Crystal & Symmetry & Case & Functional & Remark & Result \\
\hline
Sc$_{3}$Se$_{2}$S (100) surface & No. 71 & 3.7 Å thick film & N12 & - & electron work function 3.05 eV \\
ZnSe & R3m & Al substituting for Zn (site 1 of 3), 1 in 12 & HSE06 & doubtful: it includes the strain energy of another functional's geometry & ΔE$_{sub}$ 1.48 eV \\